First-principles data

| Formula | Case | Method | Remark | Harmonic wavenumber [cm-1] |
|---|---|---|---|---|
| SiO$_2$(101) (α-cristobalite, 4.9 single silanols/nm²) | band of the Hf-Cl stretch of Cl bonded to Hf (one mode per cell) at the reacting site after the step B-O-H* + HfCl4 → B-O-HfCl3* + HCl (earlier: BCl3 binds at O-H and loses Cl as HCl, then H2O replaces the grafted group's Cl with OH, releasing HCl (twice)), in-plane cell area of 1.6 nm² | DFT (PBEsol) | such values missed their lab check in r2SCAN+rVV10; the product may have lower forms; less sure, as it couples to atoms that were held | 318 |